formula & space group & functional & bulk modulus [GPa] \\
\hline
trigonal Cd$_3$BeS$_3$Se & P3m1 & PET-MAD-S 1.6 (machine-learned potential) & 60 \\
LuTaO4 & Pc & DFT-PBEsol & 161 \\